Computed values

CH3CHNCH3* → CH3CNCH3* + H* on the Al-terminated θ-CuAl2(001) surface; RPBE//rev-vdW-DF2; reaction barrier measured from the adsorbed reactant 1.03 eV; transition-state energy relative to the gas-phase reactant -0.12 eV
bond cleavage in MoO2(NH)Cl2* yielding MoO2(NH)Cl* and Cl* on the Mo/N-terminated (001) facet of β-phase Mo2N; optB88-vdW//rev-vdW-DF2 (remark: the same calculation in rev-vdW-DF2 missed its lab check); reaction barrier measured from the adsorbed reactant 0.12 eV
breakdown of W(CH3)2(CH) already adsorbed on tungsten (110) into W(CH3)2* and CH*; rev-vdW-DF2 (remark: this method missed its lab check; the saddle has no imaginary mode on a rigid slab; the barrier may be too low, as DFT didn't follow the whole path); reaction barrier measured from the adsorbed reactant 0.42 eV
cyclo[CH2CH2CH2CH2CH2CH]* + * → cyclo[CH2CH2CH2CH2CHCH]* + H* over Ir(111); rev-vdW-DF2 (remark: this method missed its lab check); reaction barrier measured from the adsorbed reactant 0.58 eV
Si2Cl6* → 2 SiCl3* on Ni/Si-terminated NiSi(111); r²SCAN+rVV10//rev-vdW-DF2 (remark: the same calculation in rev-vdW-DF2 missed its lab check; only an estimate, as no saddle converged); reaction barrier measured from the adsorbed reactant 0.75 eV; transition-state energy relative to the gas-phase reactant 0.18 eV
surface reaction CCH2CH2CH(O)CHC_ads → CCH2CHCH(O)CHC_ads + H_ads on single-crystal Ru(0001); rev-vdW-DF2 (remark: this method missed its lab check); reaction barrier measured from the adsorbed reactant 1.08 eV
dissociation of adsorbed SiC into adsorbed C and Si atoms on the Al/Ir-terminated IrAl(110) surface; optB88-vdW//rev-vdW-DF2 (remark: the same calculation in rev-vdW-DF2 missed its lab check); reaction barrier measured from the adsorbed reactant 0.55 eV
bond-breaking step MoO2F2* → MoO2F* + F* on hydrogen-precovered molybdenum (110), 10.7 H nm⁻², in-plane cell area 1.12 nm²; rev-vdW-DF2 (remark: this method missed its lab check on clean surfaces' barriers); reaction barrier measured from the adsorbed reactant 0.44 eV; transition-state energy relative to the gas-phase reactant -3.13 eV; transition-state energy relative to that on the clean surface, both referenced to the gas phase 0.47 eV
reaction SiHF* → SiH* + F* on Ru/Si-terminated CsCl-type RuSi(110); rev-vdW-DF2 (remark: this method missed its lab check; the saddle has no imaginary mode on a rigid slab; the top lies below the separated reactants or products); reaction barrier measured from the adsorbed reactant 0.73 eV
reaction AlH2F(a) → AlH2(a) + F(a) on Al-terminated γ-TiAl(110); rev-vdW-DF2 (remark: this method missed its lab check; a bond is so stretched that an adsorbate may be little more than its pieces); reaction barrier measured from the adsorbed reactant 0.61 eV
reaction Co(CH2CHCH2)(CO)3* → Co(CH2CHCH2)(CO)2* + CO* on Co/Si-terminated CoSi(100) precovered with 3.8 CO per nm², in-plane cell area 1.56 nm²; r²SCAN+rVV10//rev-vdW-DF2 (remark: the same calculation in rev-vdW-DF2 missed its lab check on clean surfaces' barriers; the barrier may be too high, as the path starts above the reactants' lowest state; an earlier saddle may be higher; the slab's lower magnetic state isn't used); reaction barrier measured from the adsorbed reactant 0.67 eV; transition-state energy relative to the gas-phase reactant -1.88 eV
breakdown of Ni(CH2CHCH2)2 already adsorbed on nickel (111) into Ni(CH2CHCH2)* and CH2CHCH2*; rev-vdW-DF2 (remark: this method missed its lab check; close to its periodic image, so may depend on the cell's size; it probably has a faster way to split; DFT didn't follow the whole path); reaction barrier measured from the adsorbed reactant 0.36 eV; transition-state energy relative to the gas-phase reactant -1.72 eV
PtF6(ads) → PtF5(ads) + F(ads) on Si-terminated PtSi(011) (axes b < a < c); optB88-vdW//rev-vdW-DF2 (remark: the same calculation in rev-vdW-DF2 missed its lab check; it probably has a faster way to split; further bonds break past the saddle); reaction barrier measured from the adsorbed reactant 0.01 eV; transition-state energy relative to the gas-phase reactant -6.61 eV
Al(Me-amd)(CH3)2* dissociation into Al(Me-amd)(CH3)* and CH3* on Al/Sc-terminated Al3Sc(111), Me-amd: N,N'-dimethylacetamidinate; r²SCAN+rVV10//rev-vdW-DF2 (remark: the same calculation in rev-vdW-DF2 missed its lab check); reaction barrier measured from the adsorbed reactant 0.57 eV; transition-state energy relative to the gas-phase reactant -0.81 eV
SiH2N(CH3)2_ad → SiHN(CH3)2_ad + H_ad on the (010) facet of ScSi terminated by both Sc and Si (axis lengths c < a < b); r²SCAN+rVV10//rev-vdW-DF2 (remark: the same calculation in rev-vdW-DF2 missed its lab check; the program warned about an electronic state); reaction barrier measured from the adsorbed reactant 0.28 eV
loss of one H atom from adsorbed CH3N to the Hf/N-terminated HfN(100) surface, leaving CH2N* and H*; RPBE//rev-vdW-DF2 (remark: the program warned about an electronic state); reaction barrier measured from the adsorbed reactant 0.74 eV
AlClI3(a) → AlClI2(a) + I(a) on the Al-terminated (110) face of Al3Ta; RPBE//rev-vdW-DF2 (remark: a bond is so stretched that an adsorbate may be little more than its pieces); reaction barrier measured from the adsorbed reactant 0.02 eV
the reaction SiClCH3* → SiCH3* + Cl* on Si-terminated C54-TiSi2(111); r²SCAN+rVV10//rev-vdW-DF2 (remark: the same calculation in rev-vdW-DF2 missed its lab check); reaction barrier measured from the adsorbed reactant 0.54 eV
surface reaction Ti(NH2)I3(ads) → Ti(HI)(NH)I2(ads) on TiN(100) with N/Ti termination; optB88-vdW//rev-vdW-DF2 (remark: the same calculation in rev-vdW-DF2 missed its lab check); reaction barrier measured from the adsorbed reactant 2.47 eV
decomposition of surface-bound SiHOH to surface-bound OH and SiH on silicon-terminated Mo5Si3(110); rev-vdW-DF2 (remark: this method missed its lab check); reaction barrier measured from the adsorbed reactant 0.84 eV
decomposition of the MoO adsorbate to Mo and O adatoms on silicon-terminated tetragonal MoSi2(112); RPBE//rev-vdW-DF2 (remark: the saddle has no imaginary mode on a rigid slab; a much lower path may exist); reaction barrier measured from the adsorbed reactant 1.39 eV
decomposition of surface-bound SiH3SiH2 to surface-bound SiH3 and SiH2 on silicon-terminated TaSi2(10-12); RPBE//rev-vdW-DF2 (remark: only an estimate, as no saddle converged); reaction barrier measured from the adsorbed reactant 0.20 eV
surface reaction CH3C(C)NH2_ads → CH3C(C)NH_ads + H_ads on single-crystal Rh(111); r²SCAN+rVV10//rev-vdW-DF2 (remark: the same calculation in rev-vdW-DF2 missed its lab check; the slab's lower magnetic state isn't used); reaction barrier measured from the adsorbed reactant 1.11 eV
AlH2(N(CH3)2)* → AlH2* + N(CH3)2* on Al/Rh-terminated RhAl(110); optB88-vdW//rev-vdW-DF2 (remark: the same calculation in rev-vdW-DF2 missed its lab check); reaction barrier measured from the adsorbed reactant 0.81 eV; transition-state energy relative to the gas-phase reactant -2.21 eV
transfer of one hydrogen atom from CCHCHCHC* to the surface, leaving CCHCHCC*, on O-modified NiAl(110) (Al/Ni-terminated, 8.5 preadsorbed O/nm²), in-plane cell area 0.94 nm²; optB88-vdW//rev-vdW-DF2 (remark: the same calculation in rev-vdW-DF2 missed its lab check on clean surfaces' barriers; the layer rearranges into a higher form than its reference, and a lower one may exist; the surface itself rearranges); reaction barrier measured from the adsorbed reactant 2.43 eV; reverse barrier height, Eb,rev, from products at infinite separation on the surface 1.03 eV
breakdown of Si(CH3)2 already adsorbed on copper (111) into SiCH3* and CH3*; RPBE//rev-vdW-DF2; reaction barrier measured from the adsorbed reactant 1.15 eV
the reaction SiI2CH3* → SiICH3* + I* on Si-terminated Mo3Si(110); r²SCAN+rVV10//rev-vdW-DF2 (remark: the same calculation in rev-vdW-DF2 missed its lab check); reaction barrier measured from the adsorbed reactant 0.20 eV
the reaction cyclo[CH(SiI3)CHCHCHCH]* → cyclo[CH(SiI2)CHCHCHCH]* + I* on Si-terminated CoSi2(111); optB88-vdW//rev-vdW-DF2 (remark: the same calculation in rev-vdW-DF2 missed its lab check); reaction barrier measured from the adsorbed reactant 0.71 eV; transition-state energy relative to the gas-phase reactant -0.52 eV
AlFI3(a) → AlI3(a) + F(a) on the Al-terminated (110) face of Al3Ti; r²SCAN+rVV10//rev-vdW-DF2 (remark: the same calculation in rev-vdW-DF2 missed its lab check; the path may rise further; only an estimate, as no saddle converged; further bonds break past the saddle); reaction barrier measured from the adsorbed reactant 0.98 eV
reaction SiCl3CH3* → SiCl2CH3* + Cl* on Si-terminated ZrSi2(021) (axes c < a < b); r²SCAN+rVV10//rev-vdW-DF2 (remark: the same calculation in rev-vdW-DF2 missed its lab check; DFT didn't follow the whole path); reaction barrier measured from the adsorbed reactant 0.36 eV; transition-state energy relative to the gas-phase reactant -0.05 eV
the reaction Nb(CH2)(CH3)* → Nb(CH3)* + CH2* on Si-terminated NbSi2(10-12); optB88-vdW//rev-vdW-DF2 (remark: the same calculation in rev-vdW-DF2 missed its lab check); reaction barrier measured from the adsorbed reactant 0.72 eV
the reaction CH2NC(CH2)N* → CH2CN* + CH2N* on Si-terminated NiSi2(111); r²SCAN+rVV10//rev-vdW-DF2 (remark: the same calculation in rev-vdW-DF2 missed its lab check); reaction barrier measured from the adsorbed reactant 0.77 eV